Q: What does r²SCAN with half a core hole give for a random O atom in amorphous InGaZnO4 (defect-free) (remark: such values missed their lab check; a learned potential made the glass)?
A: The O K-edge XAS centroid (528–548 eV, 1 eV broadening, calibrated to the measured ZnO peak, averaged over the 11 O sites bonded to 1 In, 1 Ga and 1 Zn) is 538.83 eV and the O K-edge XAS centroid (528–548 eV, 1 eV broadening, calibrated to the measured ZnO peak, averaged over the 7 O sites bonded to 1 In, 1 Ga and 2 Zn) is 538.90 eV.